First-principles data

Compound; Symmetry; Functional; Remark; Electron effective mass m* [m_e]
MgCdCl2; P63/mmc, No. 194; LDA; doubtful: the gap is so narrow that the bands may be inverted; 0.17